Computed values

formula	functional	Nb-Cl distance (new bond, first product) [Å]	Mayer bond index for the Nb-Cl bond formed in the first product	q_Hirshfeld(Nb) in product 1 [e]	H-C distance (new bond, second product) [Å]	Mayer bond order of the new H-C bond in the second product
the gas-phase protolysis NbCp(CO)4 + HCl → NbCl(CO)4 + CpH	ωB97X-D3(BJ)	2.33	0.96	0.44	1.11	0.92